We ran r2SCAN meta-GGA on FeLa2Si4 (space group Amm2, No. 38) and found that its bulk modulus is 81 GPa. We ran r2SCAN meta-GGA on Cu2YBaO5 (space group P4/mmm, No. 123) and found that its bulk modulus is 147 GPa.